Computed values

| Formula | Case | Method | Remark | Nearest-neighbor distance d_NN of the projectile at 97.4 fs [angstrom] | Nearest-neighbor distance d_NN of the projectile at 255.9 fs [angstrom] | Nearest-neighbor distance d_NN of the projectile at 423.9 fs [angstrom] | Nearest-neighbor distance d_NN of the projectile at 546.9 fs [angstrom] | Nearest-neighbor distance d_NN of the projectile at 693.9 fs [angstrom] |
|---|---|---|---|---|---|---|---|---|
| (100)-oriented Si₀.₅Ge₀.₅ (2×1 surface reconstruction, termination of 1 Cl/dimer atom) | one impact of a neutral 25 eV Xe atom, normal incidence, impact parameter 0.53 Å to Cl (2.0 Å above the top) and 1.22 Å to Ge (at the top), slab at 0 K, depths below the host's highest atom, negative above it | r2SCAN molecular dynamics | one trajectory, not a mean | 2.85 | 2.83 | 2.94 | 3.41 | 4.22 |